DFT results

LAK gives InAgAu3 (P3m1) (-1% isotropic strain within the (0001) plane) a density of states N(E) averaged over approximately EF ± 0.2 eV of 0.298 states/eV per atom.
PBE0@PBE gives silica (C222_1) a calculated Eg of 8.30 eV. In experiments on SiO2 (α-quartz, P3121), the band gap is 8.9 eV.
DFT (r2SCAN) predicts that LuTeVO6 (P-31c) has a total magnetic moment per atom of 0.00 μB per atom.
DFT-PBE gives Ga2YLaO6 (R32) (remark: doubtful) a hole effective mass mh* harmonically averaged over directions of 1.721 m0.
DFT-PBEsol gives a sheet of Sn2SSe3 (remark: doubtful: the cells may differ in a second way, such as a distortion that only some of them made, so their differences needn't come from the stated change) an E_vac − E_CBM of 5.34 eV.
DFT (LDA) predicts that L12 PdAu3 (Pm-3m) has an average vF of 8.848 10⁵ m/s.
DFT-PBEsol predicts that Ni2HfSi2 (I4/mmm) (+2% isotropic strain within the (001) plane) has an a of 3.785 Å, a unit-cell parameter c of 9.402 Å, a volumetric mass density of 8.680 g/cm³, an average nearest-neighbor distance ⟨dNN⟩ of 2.377 Å, a shortest center-to-vertex distance in the Ni coordination polyhedron of 2.243 Å and a d_max from Ni to its first coordination shell of 2.243 Å.
DFT (r2SCAN) gives Zn2SiGeP4 (Pc) (+2.4% biaxial strain in the (010) plane) an a of 6.399 Å, a b-axis lattice constant of 6.440 Å, a unit-cell parameter c of 10.09 Å, a volumetric mass density of 3.671 g/cm³, an average nearest-neighbor distance ⟨dNN⟩ of 2.303 Å and a shortest center-to-vertex distance in the Ge coordination polyhedron of 2.336 Å.